According to LDA, a (101)-oriented Ag2 I4 Te1 surface (space group I4/m, #87) (11.0 Å thin film) (remark: doubtful: it includes the strain energy of another functional's geometry) has an E_surf of 0.2 J/m2.

At the HSE06 level, a (110)-oriented Al8 Co3 Cu2 surface (space group Cmmm, #65) (19.6 Å thin film) (remark: doubtful: it includes the strain energy of another functional's geometry) shows an E_surf of 1.5 J/m2.

According to PBEsol, a (101̄0)-oriented Al3 Au1 Ge2 Y3 surface (space group P6̄2m, #189) (6.0 Å thin film) has an E_surf of 1.2 J/m2.

According to SevenNet-l3i5 (machine-learned potential), the (10-10) surface of Ti5Co (space group P63/mmc) (4.7 Å film) has an E_surf of 1.2 J/m2.

At the PET-OMat-S (machine-learned potential) level, the (100) surface of Ca2MgPt2 (space group Immm) (8.6 Å film) shows an E_surf of 0.9 J/m2.

According to LDA, the (010) surface of InGaAl3Sb5 (space group Imm2) (6.6 Å film) (remark: doubtful: it includes the strain energy of another functional's geometry) has an E_surf of 0.7 J/m2.

According to r2SCAN+D4, the (010) surface of Ga3P2As (space group Cc) (5.8 Å film) has an E_surf of 1.0 J/m2.

According to PET-OMat-S (machine-learned potential), the (101) surface of Sc4Co (space group I4/m) (8.9 Å film) has an E_surf of 1.3 J/m2.

According to r2SCAN+SOC, a (112̄0)-oriented As2 C2 Hf1 Ta3 surface (space group P3m1, #156) (6.6 Å thin film) (remark: doubtful: it includes the strain energy of another functional's geometry) has an E_surf of 2.4 J/m2.

At the PBEsol level, a (100)-oriented Ca1 Ga1 Ge1 Pd2 surface (space group P4/nmm, #129) (6.2 Å thin film) shows an E_surf of 1.1 J/m2.

According to MACE-MPA-0 (machine-learned potential), a (100)-oriented Al1 In3 N5 Sc1 surface (space group Imm2, #44) (3.4 Å thin film) has an E_surf of 0.9 J/m2.

According to r2SCAN+SOC, a (100)-oriented Cd2 In1 Na1 S4 surface (space group I4̄2m, #121) (12.1 Å thin film) (remark: doubtful: it includes the strain energy of another functional's geometry) has an E_surf of 0.6 J/m2.

At the r2SCAN+D3(BJ) level, a (112̄0)-oriented Ba2 Bi1 Ca1 O6 surface (space group R3̄, #148) (6.1 Å thin film) shows an E_surf of 1.1 J/m2.

At the LDA level, a (110)-oriented Cu2 In1 Mg1 surface (space group Fm3̄m, #225) (4.4 Å thin film) (remark: doubtful: it includes the strain energy of another functional's geometry) shows an E_surf of 1.1 J/m2.

At the r2SCAN level, a (001)-oriented As1 La1 P1 surface (space group P2₁/c, #14) (10.1 Å thin film) shows an E_surf of 1.0 J/m2.

At the r2SCAN level, the (110) surface of WCo3Al2 (space group P4/mmm) (3.9 Å film) shows an E_surf of 2.5 J/m2.

At the optB88-vdW level, a (100)-oriented Au1 Nb8 surface (space group I4/mmm, #139) (4.8 Å thin film) (remark: doubtful: it includes the strain energy of another functional's geometry) shows an E_surf of 2.8 J/m2.

At the MACE-MPA-0 (machine-learned potential) level, a (100)-oriented Mo1 Ni8 surface (space group I4/mmm, #139) (11.2 Å thin film) shows an E_surf of 2.7 J/m2.

According to PET-OMAD-S (machine-learned potential), a (112̄0)-oriented Hf3 N1 surface (space group R3̄c, #167) (11.0 Å thin film) has an E_surf of 2.4 J/m2.

According to HSE06, the (110) surface of Y5Sc4Rh4 (space group I4/m) (8.3 Å film) (remark: doubtful: it includes the strain energy of another functional's geometry) has an E_surf of 1.2 J/m2.

According to PBEsol, the (110) face of nickel diselenide (NiSe₂) (space group I4₁/amd, #141) (9.7 Å thin film) has an E_surf of 0.5 J/m2.

According to mBEEF, the (110) surface of HfNbMn2 (space group Fm-3m) (4.3 Å film) (remark: doubtful: it includes the strain energy of another functional's geometry) has an E_surf of 2.0 J/m2.

At the HISS level, a (100)-oriented Eu1 Sn2 Zn2 surface (space group P4/nmm, #129) (9.1 Å thin film) (remark: doubtful: it includes the strain energy of another functional's geometry) shows an E_surf of 0.6 J/m2.

According to rMS-RPBEl, the (10-11) surface of SrO (space group P63/mmc) (11.9 Å film) (remark: doubtful: it includes the strain energy of another functional's geometry) has an E_surf of 0.9 J/m2.

At the HSE06 level, a (100)-oriented antiperovskite Sr₃GeO surface (space group Pnma, #62) (10.6 Å thin film) shows an E_surf of 0.6 J/m2.

At the HSE06 level, a (110)-oriented Pb3 Se2 Te1 surface (space group P2/m, #10) (7.6 Å thin film) shows an E_surf of 0.3 J/m2.

According to HISS, the (001) surface of RbBS3 (space group P21/c) (11.2 Å film) (remark: doubtful: it includes the strain energy of another functional's geometry) has an E_surf of 0.3 J/m2.

At the MS-PBEl level, a (010)-oriented Hg3 S2 Te1 surface (space group Cc, #9) (13.0 Å thin film) (remark: doubtful: it includes the strain energy of another functional's geometry) shows an E_surf of 0.1 J/m2.

At the PBEsol level, a (110)-oriented L21 NbCo₂Ga surface (8.3 Å thin film) shows an E_surf of 2.2 J/m2.

According to PET-OMAD-S (machine-learned potential), a (100)-oriented Si2 Ta1 Zr2 surface (space group P4/mbm, #127) (13.7 Å thin film) has an E_surf of 2.5 J/m2.

According to TM, a (001)-oriented Cu2 Ni1 Ti1 surface (space group P4/nmm, #129) (10.4 Å thin film) (remark: doubtful: it includes the strain energy of another functional's geometry) has an E_surf of 2.6 J/m2.

At the LDA level, the (311) surface of fcc Ir (space group Fm-3m) (3.5 Å film) (remark: doubtful: it includes the strain energy of another functional's geometry) shows an E_surf of 3.4 J/m2.